Calculated properties

We ran transition-state theory on HSE06-D3(BJ)//r2SCAN+rVV10 with a ωB97M-V cluster correction on the reaction O-InMe(dmp)* + NH3 → O-In(NH2)(dmp)* + CH4 (co-reactant's ligand exchange; following O-H* + InMe2(dmp) → O-InMe(dmp)* + CH4; the grafted In is bonded to one O of the surface; dmp = 3-dimethylaminopropyl) on α-cristobalite SiO2(101) with 4.9 single silanols per nm² (1.63 nm² cell) (remark: r2SCAN+rVV10 missed its lab check on barriers; a higher saddle may lie on the way) and found that its log10 k for the surface reaction of the adsorbed reactant (k in s⁻¹, 300 °C) is 0.7 and its log10 k for the surface reaction of the adsorbed reactant (k in s⁻¹, 400 °C) is 2.4.
We ran DD-PBE0 on HSE06 geometries on Zr on Ga's site next to interstitial O in β-Ga2O3 (C2/m) (charge 0, spin 1/2, on the Ga site with 6 O at a mean 2.00 Å, about C1 symmetry, nucleus: Ga with 5 O at 1.86 to 2.00 Å, 2.0 Å from the atom with the most spin) (remark: this charge is never the stable one; the isotropic part lacks core polarization) and found that its A_iso(⁶⁹Ga) is -93.4 MHz and its ⁶⁹Ga anisotropic hyperfine parameter b (A∥ = a + 2b) is -2.38 MHz.
We ran binary-encounter-Bethe (BEB) theory on G0W0 levels//ωB97X-D3(BJ) on gaseous AlCl2 (name: aluminium dichloride) (remark: not checked against measurements) and found that its rate coefficient for ionization by electron impact (Maxwell–Boltzmann distribution, k_BT_e = 2 eV) is 2.9e-16 m³/s, its rate coefficient for ionization by electron impact (Maxwell–Boltzmann distribution, k_BT_e = 3 eV) is 2.4e-15 m³/s, its rate coefficient for ionization by electron impact (Maxwell–Boltzmann distribution, k_BT_e = 5 eV) is 1.5e-14 m³/s and its rate coefficient for ionization by electron impact (Maxwell–Boltzmann distribution, k_BT_e = 10 eV) is 7.6e-14 m³/s.
When a short-circuited metal-insulator-metal stack (metal: Al(111), insulator: wurtzite Al0.86B0.14N(0001)) (8 cation planes thick, ordered alloy with zigzag chains of the rarer cation, fcc Al strained to fit the film, abrupt single-domain model) is calculated with RPBE on r2SCAN+rVV10 geometries (remark: the same calculation in r2SCAN+rVV10 missed its lab check; the electrode is strained by up to 5.2%; an electrode reconstructed; includes any change in the interface's bonding), the ΔΦB for electrons (P away from electrode − P toward electrode) is -0.03 eV.
When wurtzite GaN co-doped with Mg (8.33% of cation sites) and Hf (8.33% of cation sites) ((0001) film at 0% biaxial strain, one quasi-random Ga40Mg4Hf4N48 cell, uniform polarization reversal through the layered hexagonal structure) is calculated with r2SCAN+rVV10, the volume per cation site (TS) is 22.38 Å³, the c/a (TS) is 1.536 and the theoretical band gap (at the transition state) is 2.05 eV.
We ran rev-vdW-DF2 on the reaction Cu(P(CH3)3)(Cp)* → Cu(Cp)* + P(CH3)3* on Al-terminated θ-CuAl2(001) precovered with 6.0 C2H5 per nm² (1.83 nm² cell) (remark: this method missed its lab check on clean surfaces' barriers; the surface itself rearranges; it may split as it lands; the layer rearranges into a higher form than its reference, and a lower one may exist; the search may have missed a lower arrangement of the layer; getting through the layer probably has a higher barrier) and found that its reaction barrier measured from the adsorbed reactant is 1.84 eV.
When a Zn atom (bonded to 4 O; 3.23 Å from the defect) at an O vacancy with one H 2.3 Å away (charge -1; as H on metal; the missing O was bonded to 2 Ga and 1 Zn; the metals nearest to the vacant site are Ga at 1.6 Å, Ga at 1.8 Å, Zn at 2.5 Å, Zn at 2.9 Å and Zn at 3.3 Å) in amorphous Ga-Zn oxide (Ga:Zn = 1:5) is calculated with r²SCAN (remark: not checked against measurements; a learned potential made the glass; metals trap two of the electrons, and in HSE06 such forms are almost never as stable as charge +1; without the cell's charged background, about 0.2 eV higher per unit of positive charge; with the core hole its sign may differ), the initial-state Zn 1s core-level binding energy shift relative to the Zn average in the defect-free film is -0.43 eV and the initial-state contribution to the Zn 1s binding energy shift, referenced to the same atom with no defect present is 0.00 eV.
We ran r2SCAN+rVV10 on the reaction ZnEt2 → ZnEt* + Et* (dissociative adsorption) on unpassivated Re(0001) surface (1.05 nm² cell) (remark: this method missed its lab check on barriers; no saddle was found) and found that its reaction barrier referenced to the starting point of the path is 0.00 eV.
We ran HSE06 on Co on Hf's site in HfZrO4 (Pc) (polar orthorhombic phase, Hf and Zr in alternate (001) planes, charge 0, spin 5/2, about C1 symmetry, nucleus: Zr with 7 O at 2.05 to 2.29 Å, 3.65 Å from the atom with the most spin) (remark: a lower, rearranged state exists) and found that its net unpaired spin inside the atomic Voronoi polyhedron is 0.007 electrons, its s-orbital spin population in the atom's PAW sphere is 0.002 electrons, its p-orbital spin population in the atom's PAW sphere is 0.001 electrons and its Nd↑ − Nd↓ in the atom's PAW sphere is 0.004 electrons.
We ran r²SCAN on Be+Hf co-substituted GaN in the zinc blende structure (cation site fractions: Be 12.5%, Hf 12.5%) (stress-free, one quasi-random Ga36Be6Hf6N48 cell) (remark: not checked against measurements) and found that its a lattice parameter is 4.496 angstrom.
When a free-standing (101) film of 8 cation layers cut from polar orthorhombic (Pca21) ZrO2 (polar axis c, with 1 × (O added as a peroxide) on each face per 37 Å² cell) is calculated with r2SCAN+rVV10 (remark: not checked against measurements; it may have no barrier to the lower form; only metastable), the interlayer relaxation between cation layers 7 and 8 relative to the bulk (numbered from the positive polar surface) is -11.5 %.
When the ligand transfer F* + SiCl3(CH3) → Cl* + SiFCl2(CH3), which hands Cl to a top Ga atom (originally bonded to 5 F) on GaF3(01-12) at its fivefold site (2.01 nm² cell) is calculated with HSE06-D3(BJ)//r2SCAN+rVV10 (remark: not checked against measurements; the ligand ends on another atom), the ΔE (most strongly bound state found → separated products) is 0.74 eV.
When antipolar o-Hf0.5Zr0.5O2 (Pbca) (clamped to the polar phase's (011) plane at +3% biaxial strain, in its own lowest orientation, one quasi-random Hf16Zr16O64 cell) is calculated with HSE06 on r2SCAN+rVV10 geometries (remark: not checked against measurements), the theoretical band gap is 5.48 eV.
We ran r²SCAN on Al3Sc (Pm-3m) (L12 structure, in shear on (001) along [100], other stresses relaxed) (remark: past the first instability in r2SCAN) and found that its minimum Al–Al distance at maximum stress among atoms that are neighbors in the unstrained crystal is 2.7 angstrom, its longest Al–Al bond length at peak stress (bonds as defined in the unstrained crystal) is 3.54 angstrom, its d_min(Al–Sc) at peak stress (neighbor pairs of the unstrained lattice) is 2.7 angstrom and its max. Al-Sc interatomic distance at max. stress (zero-strain neighbor list) is 3.54 angstrom.
When the aqueous cleavage of the Si-Si bond of SiF3-SiH2SiH3 (a cluster model of silicon) by F⁻ (3 further explicit waters, etchant at 1 mol/L, associative path) is calculated with ωB97M-V/SMD//B3LYP-D4 (remark: this method missed its lab check), the free energy of activation ΔG_act (25 °C, max. rise from reactants or any prior minimum) is 68.6 kJ mol⁻¹, the lg(k/s⁻¹) per bond from Eyring theory at 25 °C and c(etchant) = 1 mol/L is 0.8 and the log10 of the bimolecular Eyring rate constant per bond (L mol⁻¹ s⁻¹, 25 °C, dilute limit) is 5.7.
When a calcium-on-aluminum substitution (CaAl) in alpha-alumina (R-3c) (charge +2, spin 3/2, about C3 symmetry, nucleus: Al with 6 O at 1.80 to 2.13 Å, 2.13 Å from the atom with the most spin, mean of 3 alike) is calculated with PBEsol on HSE06 geometries (remark: the ground state is unsure; the isotropic part lacks core polarization), the ²⁷Al Fermi contact coupling A_iso is -5.03 MHz and the ²⁷Al anisotropic hyperfine constant b (A∥ = a + 2b) is 0.09 MHz.
We ran HISS on the oxygen self-interstitial (O_i) in hexagonal lanthanum oxide (P-3m1) (net spin 0 μB at charge 0 and 1 μB at charge -1, in a metastable form at charge -1) (remark: one charge is never the lowest (negative U); the host also self-traps holes; such values missed their lab check) and found that its luminescence band width at 0 K for capture of a hole by the defect with charge -1 is 0.49 eV.
We ran DD-RSH-CAM on a lithium-on-gallium substitution (LiGa) in ordered Ga0.25Al0.75P (P-43m) (an ordered alloy) and found that its nearest-neighbor Li-Al distance (charge state +4) is 2.49 angstrom, its off-center displacement of Li (charge state +4) is 2.39 angstrom, its nearest-neighbor Li-P distance (charge state 0) is 2.36 angstrom, its off-center displacement of Li (charge state 0) is 0.03 angstrom, its nearest-neighbor Li-P distance (charge state -1) is 2.37 angstrom and its off-center displacement of Li (charge state -1) is 0.05 angstrom.
We ran rev-vdW-DF2 on r2SCAN+rVV10 geometries on the reaction Si-CH3 + CH3OH → Si-OCH3 + CH4 of one molecule with one Si-CH3 bond in porous organosilicate glass (SiCOH) with a CH3:Si ratio of 2:3 (Si27C18O45H54 model) (at one 1.84 Å bond picked as typical, with the attacked Si bonded to 3 O and 1 C, and the leaving C to 3 H and 1 Si at angles of 109°, 111° and 112° to the bond) (remark: not checked against measurements; the glass is a bond-switching model) and found that its pre-reactive complex energy relative to the separated reactants (free molecule and empty glass) is -0.51 eV.
We ran HSE06 ΔSCF on a Si atom (bonded to 1 H at 1.67 Å and 4 Si at 2.35 to 2.53 Å; bonded to the added H; 8.4 Å into the Si from the interface) at interstitial H (charge -1; 7.4 Å into the Si from the interface) in a stack of Si(001) with an overlayer of Al2O3 (remark: atoms' shifts narrowly missed their lab check; one small model of the interface; the frozen core made Si's shifts 12% too large in test molecules) and found that its change in the same atom's Si 2p binding energy on introducing the defect is -0.49 eV.
When randomly placed Cu atoms on W sites in W (Im-3m) (6.0 per 100 lattice sites, atoms at rest, averaged over directions) is calculated with LDA + Kubo-Greenwood on PBEsol geometries (remark: spin-orbit coupling, which is left out, would probably raise it), the residual electrical resistivity is 38.1 micro-ohm cm and the residual electrical resistivity normalized by defect concentration is 6.4 μΩ cm per % of sites.
We ran r2SCAN+rVV10 on planar-constrained hexagonal h-GaN with 25% of the cations replaced by Zn and 25% by Ge (stress-free, one quasi-random Ga24Zn12Ge12N48 cell) and found that its effective coordination number (ECN) of Ga is 3.5, its mean bond distance of Ga to its bonded neighbours is 1.938 angstrom, its effective coordination number (ECN) of Zn is 3.5, its mean bond distance of Zn to its bonded neighbours is 2.003 angstrom, its effective coordination number (ECN) of Ge is 3.7 and its mean bond distance of Ge to its bonded neighbours is 1.890 angstrom.
We ran r²SCAN on an O atom (bonded to 2 In and 2 Zn; 3.57 Å from the defect) at interstitial H (charge -1; as a hydroxyl; nearest metals Zn at 2.4 Å, Zn at 2.5 Å, Zn at 2.6 Å, Zn at 2.8 Å and In at 3.3 Å) in amorphous indium zinc oxide with an atomic In:Zn ratio of 1:1 (remark: not checked against measurements; a learned potential made the glass; it may ionize in a larger cell; metals trap two of the electrons, and in HSE06 such forms are almost never as stable as charge +1; without the cell's charged background, about 0.2 eV higher per unit of positive charge; with the core hole its sign may differ) and found that its initial-state O 1s core-level binding energy shift relative to the O average in the defect-free film is -0.09 eV and its initial-state contribution to the O 1s binding energy shift, referenced to the same atom with no defect present is -0.14 eV.
When water attack on cluster-modeled MoO3 (MoO2(OH)-OMoO2OH) with Mo-O bond rupture in aqueous solution (1 further explicit water, in pure water, hydrolysis) is calculated with r2SCAN-D4/SMD//B3LYP-D4 (remark: this method missed its lab check; the metal has fewer neighbors than in many solids, so may react far more easily than its film; the metal may hold too few waters; ωB97M-V's barriers on metals are below measured ones; forms with a further bridge, which can be much lower, were left out), the free energy of activation ΔG_act (25 °C, max. rise from reactants or any prior minimum) is 24.3 kJ mol⁻¹ and the log₁₀(k_TST/s⁻¹) per bond (pure H₂O, 25 °C) is 8.5.
We ran PBEsol at r2SCAN's lattice on the hydrogen-nitrogen pair (H_i–N_O) in ferroelectric orthorhombic hafnium oxide (charge +2, at a 3-fold site of O, C1 symmetry, local vibrational mode: the 2nd highest of 4, a bend or wag of H across its bond to N) and found that its harmonic vibrational frequency is 1320 1/cm.
We ran transition-state theory on RPBE//r2SCAN+rVV10 on the etch step (*Si)3SiBr + H2O(g) → (*Si)3Si(OH) + HBr(g) (H2O replacing Br) on Si(111), with one Br on each top Si atom (1.15 nm² cell) (remark: r2SCAN+rVV10 missed its lab check on barriers; a higher saddle may lie on the way) and found that its log10 of the elementary-step rate per free surface site in s⁻¹ from the gas at p = 1 Torr and T = 25 °C is -34.0, its log10 of the elementary-step rate per free surface site in s⁻¹ from the gas at p = 1 Torr and T = 250 °C is -18.8 and its log10 of the elementary-step rate per free surface site in s⁻¹ from the gas at p = 1 Torr and T = 600 °C is -10.6.
We ran optB86b-vdW on r2SCAN geometries on Ir migration by the vacancy mechanism in IrSi (Pnma) (self-diffusion, axes b < a < c) (remark: not checked against measurements; an upper bound; activation energies built on it missed their lab check) and found that its migration barrier in all three dimensions is 2.65 eV.
When Fe on Si's site in zinc-blende SiGe (F-43m) (an ordered alloy, charge -2, spin 2, about Td symmetry, nucleus: Si with 4 Ge at 2.39 to 2.41 Å, 7.87 Å from the atom with the most spin, mean of 12 alike) is calculated with HSE06 (remark: the isotropic part lacks core polarization), the smallest-magnitude principal value of the ²⁹Si hyperfine tensor is -0.83 MHz, the intermediate-magnitude principal value of the ²⁹Si hyperfine tensor is -0.85 MHz and the ²⁹Si A-tensor eigenvalue of greatest magnitude is -1.61 MHz.
We ran HSE06//r2SCAN+rVV10 on the removal of one surface atom as MgBr2(g) on hydroxylated MgO(111) surface (13.1 bridging OH per nm²) after substitution of 9.8 OH per nm² with Br (0.92 nm² cell) (remark: not checked against measurements; a rebuilt layer, which a real surface needn't reach; an upper bound) and found that its ΔE_rem (minimum over sites found, any ligands supplied by the surface) is 1.47 eV.
When the gas-phase abstraction reaction of WCl5 with GeH3 to give WCl4 and GeH3Cl is calculated with PW6B95-D3(BJ)//ωB97X-D3(BJ) (remark: the same calculation in ωB97M-V missed its lab check on transition metals' reaction enthalpies; strong spin-orbit coupling is left out), the reaction enthalpy ΔHr (298 K) is -148.3 kJ mol⁻¹.
When La_Hf defect near the interface between amorphous HfO2 and the amorphous SiO2 beneath it (0.4 Å into the amorphous SiO2 from interface 2, at a site bonded to 7 O) is calculated with HSE06 (remark: one site in one model), the net spin moment, q = -1 is 0.00 μ_B, the minimum bond length at the La atom (La–O bond), charge state -1 is 2.290 angstrom and the intrinsic atomic orbital (IAO) partial charge of La in charge state -1 is 1.25 e.
We ran RPBE on r2SCAN geometries on La impurity in niobium nitride (Nb4N3) (I4/mmm) (rich limits set by the pure elements or spontaneous vacancies, ignoring other compounds) (remark: the same calculation in r2SCAN missed its lab check) and found that its activation energy for Nb-vacancy-mediated diffusion at equilibrium under Nb-rich conditions, referenced to the most stable site is 4.37 eV and its equilibrium activation energy for diffusion by the Nb vacancy mechanism, relative to its most stable site (N-rich limit) is 3.00 eV.